First-principles data

| Crystal | Space group | Theory | Remark | Surface energy γ [J/m^2] |
|---|---|---|---|---|
| Al$_{2}$BiSe$_{4}$ (211) | #126 | r2SCAN+rVV10 | - | 0.48 |
| Zr$_{3}$Li$_{3}$Se$_{4}$S$_{2}$ (130) | #70 | DFT (r2SCAN) | - | 0.46 |
| SnGa$_{3}$KP$_{4}$ (11$\bar{2}$3) | #156 | r2SCAN+rVV10 | may be polar | 0.96 |
| MoTiK$_{2}$N$_{4}$ (100) | #29 | DFT (r2SCAN) | - | 1.55 |